DFT results

Compound	Symmetry	Case	Method	Volume [Å³ per atom]
TaWMo2S8	Pmm2, #25	+2.4% uniaxial strain along [100]	GFN1-xTB (tight binding)	17.4
Al3P2As	P3m1, #156	-1.5% uniaxial strain along [1-100]	PET-OMAD-S (machine-learned potential)	21.1